Calculated properties

Task: estimate the r2SCAN result for strontium zinc oxide(012) (Pnma, No. 62).
Answer: specific surface energy 1.10 J m-2

Q: What does r²SCAN+rVV10 give for NaMoAs$_{2}$(10$\bar{1}$1) (P$\bar{6}$m2, No. 187)?
A: The specific surface energy is 0.74 J m-2.

Q: What does r2SCAN give for the (110) surface of BeTiN2 (Pna21)?
A: The specific surface energy is 1.59 J m-2.

Q: What does r2SCAN give for ZrPtAu$_{2}$(001) (Pmmn, No. 59)?
A: The specific surface energy is 1.43 J m-2.